First-principles data

formula & space group & case & functional & remark & total Fermi surface area, summed over both spins [Å⁻²] & Fermi velocity averaged over the Fermi surface [×10⁵ m/s] & Fermi-level DOS per atom [states/(eV atom)] \\
\hline
CrB-type HfAl & Cmcm & - & RPBE & not checked against measurements & 23.9 & 5.50 & 0.569 \\
ZrAu3 & Pmmn & with the a axis shorter than b & r2SCAN+SOC & not checked against measurements & 20.1 & 5.26 & 0.468 \\